Calculations on AuNiO2 (P-4m2) (+2.4% uniaxial strain along [110]) with PET-OMat-S (machine-learned potential) yield an energy relative to the unstrained cell of 0.407 meV/atom and a uniaxial stress, positive in tension of 0.405 GPa. With PET-OMat-S (machine-learned potential), we obtain for Fe2Rh3In (P-3m1, no. 164) ((11-20) biaxial strain, ε∥ = +1%, ε⊥ = 0) an energy relative to the unstrained cell of 3.373 meV/atom and a mean in-plane stress, positive in tension of 3.595 GPa. Calculations on ordered In0.5Al0.25Ga0.25S0.25Se0.75 (P3m1, no. 156) (+1.6% uniaxial strain parallel to [1-100]) with PET-MAD-S 1.6+D3(BJ) (machine-learned potential) yield an energy relative to the unstrained cell of 1.511 meV/atom and a uniaxial stress, positive in tension of 1.153 GPa. With SevenNet-l3i5 (machine-learned potential), we obtain for anatase TiO2 (I41/amd) (-3% biaxial strain in the (100) plane, other dimensions held) an energy relative to the unstrained cell of 27.98 meV/atom and a mean in-plane stress, positive in tension of -13.76 GPa. With PET-OMat-S (machine-learned potential), we obtain for ordered PtGe0.5Si0.5 (Pmc21, no. 26) ((001)-plane biaxial strain: -1%) an energy relative to the unstrained cell of 1.603 meV/atom and a mean in-plane stress, positive in tension of -1.649 GPa. With PBEsol, we obtain for a 2D sheet of TaSn3Se8 (under an in-plane biaxial strain of +1%) an energy relative to the unstrained cell of 1.915 meV/atom and a mean in-plane stress, positive in tension of 0.742 N/m. With MACE-MPA-0 (machine-learned potential), we obtain for RuCo2NiSi8 (R3m, no. 160) (-2% uniaxial strain parallel to [0001]) an energy relative to the unstrained cell of 2.856 meV/atom and a uniaxial stress, positive in tension of -3.425 GPa. Calculations on H4MgZnO4 (C2/m) (+1.5% uniaxial strain along [010]) with LDA yield an energy relative to the unstrained cell of 0.794 meV/atom and a uniaxial stress, positive in tension of 2.289 GPa. With PET-MAD-S 1.6 (machine-learned potential), we obtain for ordered In0.5Al0.5As0.5P0.5 (Pmm2, no. 25) ((001)-plane biaxial strain: -2%) an energy relative to the unstrained cell of 6.151 meV/atom and a mean in-plane stress, positive in tension of -2.045 GPa. Calculations on NbWTi2O8 (Immm, no. 71) (+1.5% uniaxial strain parallel to [100]) with CHGNet 0.3.0 (machine-learned potential) yield an energy relative to the unstrained cell of 1.167 meV/atom and a uniaxial stress, positive in tension of 2.204 GPa. Calculations on W2MoO9 (Cmmm) (+3.6% biaxial strain in the (001) plane) with SevenNet-l3i5 (machine-learned potential) yield an energy relative to the unstrained cell of 48.59 meV/atom and a mean in-plane stress, positive in tension of 12.97 GPa. With PBEsol, we obtain for TiGe2O6 (C2, no. 5) ((001)-plane biaxial strain: +0.75%) an energy relative to the unstrained cell of 0.089 meV/atom and a mean in-plane stress, positive in tension of 0.320 GPa. Calculations on Hf2Zr2C3N (R3m, no. 160) (+2% uniaxial strain parallel to [0001]) with MACE-MPA-0 (machine-learned potential) yield an energy relative to the unstrained cell of 6.794 meV/atom and a uniaxial stress, positive in tension of 8.522 GPa. With PET-MAD-S 1.6 (machine-learned potential), we obtain for Hf2VPtSi4 (Pm, no. 6) (+1% uniaxial strain parallel to [100]) an energy relative to the unstrained cell of 0.867 meV/atom and a uniaxial stress, positive in tension of 1.843 GPa. With PET-OMat-S (machine-learned potential), we obtain for ordered Hf0.75Ti0.25N (P21/m, no. 11) ((100)-plane biaxial strain: -2.4%) an energy relative to the unstrained cell of 20.34 meV/atom and a mean in-plane stress, positive in tension of -12.60 GPa. With PET-OMAD-S (machine-learned potential), we obtain for SnCdSe2 (P4/mmm, no. 123) (-1.2% uniaxial strain parallel to [001]) an energy relative to the unstrained cell of 1.341 meV/atom and a uniaxial stress, positive in tension of -1.474 GPa. Calculations on titanium orthosilicate (F-43m, no. 216) (shear strain of +3.6% between the [110] and [001] directions) with HSE06 (remark: doubtful: it includes the strain energy of another functional's geometry) yield an energy relative to the unstrained cell of 3.322 meV/atom. With SevenNet-0 (machine-learned potential), we obtain for Ba2CaTi3O9 (P4/mmm, no. 123) ((001) biaxial strain, ε∥ = +1.5%, ε⊥ = 0) an energy relative to the unstrained cell of 6.744 meV/atom and a mean in-plane stress, positive in tension of 5.479 GPa. With rev-vdW-DF2, we obtain for Zn3GeO4 (R3m) (+1.5% biaxial strain in the (0001) plane) an energy relative to the unstrained cell of 3.759 meV/atom and a mean in-plane stress, positive in tension of 3.350 GPa. With MACE-MPA-0 (machine-learned potential), we obtain for akimotoite (magnesium metasilicate) ((0001) biaxial strain, ε∥ = +3%, ε⊥ = 0) an energy relative to the unstrained cell of 26.35 meV/atom and a mean in-plane stress, positive in tension of 14.65 GPa. Calculations on A15 vanadium-gallium (Pm-3n, no. 223) ([001] axis strained by +2.25%, remaining dimensions unchanged) with PET-OMat-S (machine-learned potential) yield an energy relative to the unstrained cell of 2.729 meV/atom and a uniaxial stress, positive in tension of 2.706 GPa. Calculations on trigonal tellurium (P3221, no. 154) (-1.5% uniaxial strain parallel to [1-100]) with PBE+D3(BJ) yield an energy relative to the unstrained cell of 0.741 meV/atom and a uniaxial stress, positive in tension of -0.487 GPa. With PET-OMat-S (machine-learned potential), we obtain for 211 MAX phase Nb2AlC ((11-20)-plane biaxial strain: -1%) an energy relative to the unstrained cell of 3.033 meV/atom and a mean in-plane stress, positive in tension of -3.333 GPa. Calculations on a 2D sheet of iron selenide (under an in-plane biaxial strain of -2%) with PET-OMAD-S (machine-learned potential) yield an energy relative to the unstrained cell of 8.951 meV/atom and a mean in-plane stress, positive in tension of -2.313 N/m. Calculations on Ga4AlPAs4 (R3m) (+1% biaxial strain in the (0001) plane) with GFN1-xTB (tight binding) yield an energy relative to the unstrained cell of 1.752 meV/atom and a mean in-plane stress, positive in tension of 1.205 GPa. With GFN1-xTB (tight binding), we obtain for ordered InP0.5As0.5 (P-4m2, no. 115) ((100) biaxial strain, ε∥ = +2%, ε⊥ = 0) an energy relative to the unstrained cell of 8.786 meV/atom and a mean in-plane stress, positive in tension of 2.470 GPa. With PBEsol, we obtain for FePI (Pmn21, no. 31) (-2% uniaxial strain parallel to [010]) an energy relative to the unstrained cell of 2.210 meV/atom and a uniaxial stress, positive in tension of -1.964 GPa. With MACE-MPA-0 (machine-learned potential), we obtain for Fe3Co2Ni (Cmmm) (-1% uniaxial strain along [010]) (remark: doubtful: it relaxed to a cell whose proportions differ from the given one's by over 8%) an energy relative to the unstrained cell of 0.720 meV/atom and a uniaxial stress, positive in tension of -1.936 GPa. Calculations on Ti7NiSi8 (Pm, no. 6) ((001)-plane biaxial strain: -0.75%) with PET-OMat-S (machine-learned potential) yield an energy relative to the unstrained cell of 1.467 meV/atom and a mean in-plane stress, positive in tension of -2.131 GPa. Calculations on ordered Ge0.25Si0.75O2 (Immm, no. 71) ((001)-plane biaxial strain: +1.5%) with rigid-ion Morse (force field) yield an energy relative to the unstrained cell of 7.755 meV/atom and a mean in-plane stress, positive in tension of 9.393 GPa. Calculations on ordered LiTa0.5Nb0.5O3 (R-3, no. 148) ((0001)-plane biaxial strain: -1.2%) with PET-OMAD-S (machine-learned potential) yield an energy relative to the unstrained cell of 2.203 meV/atom and a mean in-plane stress, positive in tension of -2.831 GPa. Calculations on a 2D sheet of chromium sulfide bromide (uniaxial ΔL/L0 = -2.4% along the in-plane direction orthogonal to a shortest lattice vector) with PET-OMat-S (machine-learned potential) yield an energy relative to the unstrained cell of 5.479 meV/atom and a uniaxial stress, positive in tension of -2.726 N/m.